Calculated properties

formula; symmetry; system; theory; result
HoLuO3; Pnma; element: O; r2SCAN, harmonic; "softest optical mode frequency at the Γ point (r2SCAN, negative for an unstable mode) -62 cm-1; highest Γ-point phonon frequency without LO-TO splitting (r2SCAN) 664 cm-1; ω_min at cell-doubling q-points (r2SCAN, negative if imaginary) -58 cm-1; max. imag. phonon freq. (r2SCAN, listed as negative, 0 if none) -62 cm-1; maximum phonon frequency (r2SCAN) 664 cm-1"
ThZr2B6; P6/mmm; -; r2SCAN, harmonic; "softest optical mode frequency at the Γ point (r2SCAN, negative for an unstable mode) 116 cm-1; highest Γ-point phonon frequency without LO-TO splitting (r2SCAN) 741 cm-1; ω_min at cell-doubling q-points (r2SCAN, negative if imaginary) 66 cm-1; max. imag. phonon freq. (r2SCAN, listed as negative, 0 if none) 0 cm-1; maximum phonon frequency (r2SCAN) 745 cm-1; r²SCAN mean phonon frequency 449 cm-1"